Computed values

With HSE06 on r2SCAN geometries, we obtain for an O atom (bonded to 3 In; 3.39 Å from the defect) at interstitial H (charge -1; as H on metal; nearest metals Ga at 1.6 Å, In at 2.3 Å, In at 3.0 Å, Ga at 3.4 Å and In at 3.5 Å) in amorphous In-Ga oxide (In:Ga = 3:1) (remark: such values missed their lab check; a learned potential made the glass; usually not the lowest form at this charge; includes a lasting rearrangement of the glass) a ¹⁷O quadrupole coupling constant (C_Q) of 3.91 MHz. With rev-vdW-DF2, we obtain for the reaction Cu(dmap)2* → Cu(CH3N(CH3)CH2CH(CH2)O)(dmap)* + H* on Al-terminated θ-CuAl2(001) precovered with 1.6 dmap per nm² (1.83 nm² cell, dmap: 1-dimethylamino-2-propoxide) (remark: this method missed its lab check on clean surfaces' barriers; the layer rearranges into a higher form than its reference, and a lower one may exist; the surface itself rearranges) an E<sub>a</sub> from the adsorbed reactant of 1.95 eV. With r2SCAN-D4//rev-vdW-DF2, we obtain for gaseous MoCl5 in the saturated vapor over solid Mo2Cl10 (P21/c phase, molecular solid, 4 formula units in each primitive cell) (remark: the same calculation in rev-vdW-DF2 missed its lab check on differences between like compounds; melting and decomposition are ignored; the crystal's vibrations may need more k-points; the crystal's electronic state is unsure) a vapor mole fraction y<sub>i</sub> at P<sub>sat</sub> = 1 Torr of 1. Calculations on interstitial K in amorphous W<sub>39</sub>Si<sub>23</sub>N<sub>38</sub> (initially placed in the largest voids and relaxed, averaged over sites) with r2SCAN (remark: not checked against measurements; a learned potential made the glass; the glass settled further at some sites) yield a heat of solution relative to bulk K of 0.39 eV. With optB88-vdW//rev-vdW-DF2, we obtain for the reaction Ir(chd)* → Ir* + chd* on Ir(211) (chd: 1,3-cyclohexadiene) (remark: the same calculation in rev-vdW-DF2 missed its lab check; the barrier may be too low, as DFT didn't follow the whole path; the barrier may be far too high, as the path may not begin at the reactant's lowest pose; the saddle is mainly another motion than the bond's breaking) an E<sub>a</sub> from the adsorbed reactant of 0.97 eV. Calculations on TS2 for cleavage of the Si–Ge bond of the SiGe model cluster Si(GeH<sub>3</sub>)(OH)F-GeH<sub>3</sub> by HF in water (3 further explicit waters, etchant at 1 mol/L, associative path; at this point: Si-Ge breaks) with ωB97M-V/SMD//B3LYP-D4 yield a Si-Ge WBO (bond to leaving group) of 0.17, an IAO charge on the central Si atom of 1.59 e and an intrinsic atomic orbital (IAO) charge of the departing germanium of -0.38 e. Calculations on the recoil ejection of Hf from the surface of hydroxylated monoclinic HfO2(001), with 7.6 bridging OH per nm², then modified (OH replaced by F: 5.7 per nm²) (kick along the outward normal to the Hf atom, which has 4 Hf-O and 2 Hf-F bonds to the surface and lies 1.16 Å below the highest atom, 1.06 nm² cell at 0 K, one trajectory after a recoil of 21.52 eV, the departing fragment being the kicked atoms with any ligands that hung on them, less any that have broken away) with r2SCAN molecular dynamics (remark: may be off, as the trajectory didn't conserve energy well) yield a rise of the departing fragment at a time of 281.5 fs of 6.51 angstrom, a rise of the departing fragment at a time of 310 fs of 7.02 angstrom and a rise of the departing fragment at a time of 334 fs of 7.53 angstrom. With r2SCAN+rVV10, we obtain for the ligand transfer F* + HI → I* + HF, which hands I to the added Al atom (originally bonded to 5 F) on α-AlF3(01-12) with one added AlF3 unit (1.92 nm² cell) a transition-state Bader charge of the reacting Al atom of 2.62 e, a transition-state Bader charge of the reacting F atom of -0.79 e, a transition-state Bader charge of the reacting H atom of 0.49 e and a transition-state Bader charge of the reacting I atom of -0.50 e.